Calculated properties

* dipolar dissociation (DD) channel e⁻ + WHF2 → H⁻ + [WF2]⁺ + e⁻ (gas phase): CCSD(T)//ωB97X-D3(BJ) (remark: not checked against measurements; a ground state's spin is unsure) thermochemical threshold energy at 0 K 10.33 eV
* the gas-phase ion-pair formation e⁻ + Mg(vinyl)2 → Mg(vinyl)⁺ + C2H3⁻ + e⁻: r²SCAN-D4//ωB97X-D3(BJ) (remark: not checked against measurements) thermochemical threshold energy at 0 K 9.10 eV
* gas-phase dissociative ionization e⁻ + Zn(OH)(acac) → Zn(acac) + OH⁺ + 2 e⁻, acac: acetylacetonato: PBE0-D3(BJ)//ωB97X-D3(BJ) (remark: not checked against measurements) thermochemical threshold energy at 0 K 17.01 eV
* gas-phase ion-pair formation e⁻ + BCl2(NMe2) → BCl2⁺ + NMe2⁻ + e⁻: r²SCAN-D4//ωB97X-D3(BJ) (remark: not checked against measurements) thermochemical threshold energy at 0 K 12.03 eV
* gas-phase ion-pair formation e⁻ + ZnMe(nBu) → ZnMe⁻ + nBu⁺ (rearranged) + e⁻: PBE0-D3(BJ)//ωB97X-D3(BJ) (remark: not checked against measurements) thermochemical threshold energy at 0 K 9.08 eV
* dissociation of an isolated GeH2(NH2) molecule into GeH(NH2) and H⁻ upon capture of a free electron: ωB97M-V//ωB97X-D3(BJ) (remark: not checked against measurements) thermochemical threshold energy at 0 K 0.88 eV
* gas-phase dissociative electron attachment e⁻ + ZnCl(hfac) → ZnCl + hfac⁻, hfac: hexafluoroacetylacetonato: B2GP-PLYP-D3(BJ)//ωB97X-D3(BJ) (remark: not checked against measurements) thermochemical threshold energy at 0 K 0.26 eV
* gas-phase dissociative electron attachment e⁻ + GaMe(NHMe) → GaMe + NHMe⁻: r²SCAN-D4//ωB97X-D3(BJ) (remark: not checked against measurements) thermochemical threshold energy at 0 K 1.60 eV
* electron-induced cleavage of a free BCl3(AsH3) molecule into neutral BCl3, the AsH3⁺ fragment ion and 2 outgoing electrons: B2GP-PLYP-D3(BJ)//ωB97X-D3(BJ) (remark: not checked against measurements) thermochemical threshold energy at 0 K 9.65 eV
* gas-phase dissociative ionization e⁻ + tBuSH → CH3C(CH2)(CH3)SH + H⁺ + 2 e⁻, parent molecule: tert-butanethiol: r²SCAN-D4//ωB97X-D3(BJ) (remark: not checked against measurements) thermochemical threshold energy at 0 K 17.63 eV
* H⁻ + Zn channel in DEA to gaseous ZnH: r²SCAN-D4//ωB97X-D3(BJ) (remark: not checked against measurements) thermochemical threshold energy at 0 K 0.41 eV
* gas-phase dissociative electron attachment e⁻ + TeH(NHMe) → TeH⁻ + NHMe: CCSD(T)//ωB97X-D3(BJ) (remark: not checked against measurements) thermochemical threshold energy at 0 K -0.10 eV
* the gas-phase ion-pair formation e⁻ + SnH2(SiH3) → SnH(SiH3)⁺ (rearranged) + H⁻ + e⁻: CCSD(T)//ωB97X-D3(BJ) (remark: not checked against measurements) thermochemical threshold energy at 0 K 8.81 eV
* the gas-phase dissociative electron attachment e⁻ + GaH(NH2) → Ga(NH2) + H⁻: ωB97M-V//ωB97X-D3(BJ) (remark: not checked against measurements) thermochemical threshold energy at 0 K 0.48 eV
* gas-phase ion-pair formation e⁻ + NbO(OMe)3 → NbO(OMe)2⁺ + OCH3⁻ + e⁻: B2GP-PLYP-D3(BJ)//ωB97X-D3(BJ) (remark: not checked against measurements) thermochemical threshold energy at 0 K 10.16 eV
* gas-phase ion-pair formation e⁻ + InMe2(CH2Ph) → InMe(CH2Ph)⁺ + CH3⁻ + e⁻: r²SCAN-D4//ωB97X-D3(BJ) (remark: not checked against measurements) thermochemical threshold energy at 0 K 8.32 eV
* dissociative ionization of gas-phase TaOI by electron impact to give TaI⁺ + O + 2e⁻: B2GP-PLYP-D3(BJ)//ωB97X-D3(BJ) (remark: not checked against measurements; a ground state's spin is unsure) thermochemical threshold energy at 0 K 15.37 eV
* gas-phase dissociative ionization e⁻ + SiH3(OMe) → SiH3 + OCH3⁺ (rearranged) + 2 e⁻: ωB97M-V//ωB97X-D3(BJ) (remark: not checked against measurements) thermochemical threshold energy at 0 K 11.86 eV
* gas-phase ion-pair formation e⁻ + Rh(CO)(CNMe) → Rh(CNMe)⁻ + CO⁺ + e⁻, CNMe: methyl isocyanide: ωB97M-V//ωB97X-D3(BJ) (remark: not checked against measurements; unsure, as CCSD(T) disagrees) thermochemical threshold energy at 0 K 15.52 eV
* the gas-phase dissociative electron attachment e⁻ + CHFCl → CFCl⁻ + H: CCSD(T)//ωB97X-D3(BJ) (remark: not checked against measurements) thermochemical threshold energy at 0 K 2.17 eV
* gas-phase dissociative electron attachment e⁻ + AlF3(NCMe) → AlF2(NCMe) + F⁻, NCMe: acetonitrile: PBE0-D3(BJ)//ωB97X-D3(BJ) (remark: not checked against measurements) thermochemical threshold energy at 0 K 3.65 eV
* gas-phase dissociative electron attachment e⁻ + InMe2(CH2SiMe3) → InMe(CH2SiMe3)⁻ + CH3: r²SCAN-D4//ωB97X-D3(BJ) (remark: not checked against measurements) thermochemical threshold energy at 0 K 1.02 eV
* NCO⁻ formation from gaseous SiF(NCO) by electron-induced ion-pair dissociation, leaving SiF⁺: B2GP-PLYP-D3(BJ)//ωB97X-D3(BJ) (remark: not checked against measurements) thermochemical threshold energy at 0 K 8.74 eV
* electron-impact cracking of RhO(OH) gas to RhO⁺ + OH + 2e⁻: ωB97M-V//ωB97X-D3(BJ) (remark: not checked against measurements) thermochemical threshold energy at 0 K 11.63 eV
* the gas-phase dissociative ionization e⁻ + CHCl=CHCl → CHClCCl⁺ + H + 2 e⁻, parent molecule: (Z)-1,2-dichloroethylene: r²SCAN-D4//ωB97X-D3(BJ) thermochemical threshold energy at 0 K 13.14 eV
* gas-phase dissociative electron attachment e⁻ + AlMe2(StBu) → AlMe2⁻ + StBu: ωB97M-V//ωB97X-D3(BJ) (remark: not checked against measurements) thermochemical threshold energy at 0 K 3.13 eV
* gas-phase dissociative electron attachment e⁻ + Hdmap → (CH3)2NCH2C(CH3)OH + H⁻, parent molecule: 1-dimethylamino-2-propanol: B2GP-PLYP-D3(BJ)//ωB97X-D3(BJ) (remark: not checked against measurements) thermochemical threshold energy at 0 K 3.29 eV
* InCl3-loss channel in gas-phase electron ionization of (InCl3)2 yielding InCl3⁺ and 2 electrons: B2GP-PLYP-D3(BJ)//ωB97X-D3(BJ) (remark: not checked against measurements) thermochemical threshold energy at 0 K 12.42 eV
* the gas-phase ion-pair formation e⁻ + Zr(OMe)3(SMe) → Zr(OMe)2(SMe)⁺ + OCH3⁻ + e⁻: ωB97M-V//ωB97X-D3(BJ) (remark: not checked against measurements) thermochemical threshold energy at 0 K 9.45 eV
* gas-phase dissociative electron attachment e⁻ + TiCl(NMe2) → Ti(NMe2)⁻ + Cl: ωB97M-V//ωB97X-D3(BJ) (remark: not checked against measurements) thermochemical threshold energy at 0 K 4.37 eV
* gas-phase ion-pair formation e⁻ + VO(OMe)3 → V(OMe)3⁺ + O⁻ + e⁻: ωB97M-V//ωB97X-D3(BJ) (remark: not checked against measurements) thermochemical threshold energy at 0 K 11.08 eV
* the gas-phase ion-pair formation e⁻ + PFCl2 → PFCl⁺ + Cl⁻ + e⁻: CCSD(T)//ωB97X-D3(BJ) (remark: not checked against measurements) thermochemical threshold energy at 0 K 8.59 eV